Calculated properties

Al11Ir7Os3 (Cmmm, #65), (100) surface plane, slab: large by r²SCAN => E_ads of CO (r2SCAN) -0.88 eV